| Compound | Symmetry | System | Theory | Remark | Calculated energy band gap [eV] |
|---|---|---|---|---|---|
| Sr$_{2}$Ni$_{3}$ZnGa$_{4}$ | P$\bar{4}$m2, No. 115 | - | PBEsol | - | 0.00 |
| Mg$_{4}$ZnSSe$_{4}$ | P1, No. 1 | -1% axial strain in the [001] direction | DD-RSH-CAM | - | 4.10 |
| Pb$_{3}$SnZnTe$_{5}$ | R3m, No. 160 | - | HSE06 | doubtful: so small a gap may close between the k-points | 0.07 |
| TaW$_{3}$ | Immm, No. 71 | +3% biaxial (100) strain at constant perpendicular cell length | r2SCAN | - | 0.00 |
| HfTi3Si2Ge2 | Pm | +1.5% uniaxial strain along [001] | r2SCAN | - | 0.00 |
| In$_{4}$BAs$_{3}$Sb$_{2}$ | Cm, No. 8 | -1% biaxial strain parallel to (001) | SG4 | - | 0.00 |
| MgZr$_{3}$Ir$_{2}$NiGa$_{2}$ | Amm2, No. 38 | - | PBEsol+DMFT | - | 0.00 |
| Ta$_{6}$Mo | I4/mmm, No. 139 | -4.5% biaxial (110) strain at constant perpendicular cell length | r2SCAN | - | 0.00 |